Q: What does Boltzmann equation in r²SCAN give for calcium ferrite-type CaAl2O4 (space group Pnma, orthorhombic)?
A: The share of the lattice thermal conductivity that is tunnelling between modes at 600 K by the Boltzmann equation in r2SCAN is 17.50 %, the ratio of the best direction's lattice thermal conductivity to the worst's at 600 K by the Boltzmann equation in r2SCAN is 2.13, the lattice thermal conductivity in its worst direction at 600 K by the Boltzmann equation in r2SCAN is 4.94 W/(m K), the mean width of the phonons, as a share of their frequency, at 600 K by the Boltzmann equation in r2SCAN is 2.39 % and the mean lattice thermal conductivity in r2SCAN at 600 K is 6.93 W/(m K).

Q: What does Boltzmann equation in r²SCAN give for zircon-type yttrium orthovanadate?
A: The share of the lattice thermal conductivity that is tunnelling between modes at 600 K by the Boltzmann equation in r2SCAN is 13.65 %, the ratio of the best direction's lattice thermal conductivity to the worst's at 600 K by the Boltzmann equation in r2SCAN is 1.38, the lattice thermal conductivity in its worst direction at 600 K by the Boltzmann equation in r2SCAN is 3.97 W/(m K), the mean width of the phonons, as a share of their frequency, at 600 K by the Boltzmann equation in r2SCAN is 4.21 % and the mean lattice thermal conductivity in r2SCAN at 600 K is 4.48 W/(m K).

Task: estimate the Boltzmann equation in r²SCAN result for SrY2O4 (space group Pnma).
Answer: share of the lattice thermal conductivity that is tunnelling between modes at 600 K by the Boltzmann equation in r2SCAN 26.45 %, ratio of the best direction's lattice thermal conductivity to the worst's at 600 K by the Boltzmann equation in r2SCAN 2.11, lattice thermal conductivity in its worst direction at 600 K by the Boltzmann equation in r2SCAN 1.68 W/(m K), mean width of the phonons, as a share of their frequency, at 600 K by the Boltzmann equation in r2SCAN 5.56 % and mean lattice thermal conductivity in r2SCAN at 600 K 2.34 W/(m K)

Q: What does Boltzmann equation in r²SCAN give for Lu2Si2O7 (space group P43212)?
A: The share of the lattice thermal conductivity that is tunnelling between modes at 600 K by the Boltzmann equation in r2SCAN is 16.21 %, the mean width of the phonons, as a share of their frequency, at 600 K by the Boltzmann equation in r2SCAN is 2.83 % and the mean lattice thermal conductivity in r2SCAN at 600 K is 3.39 W/(m K).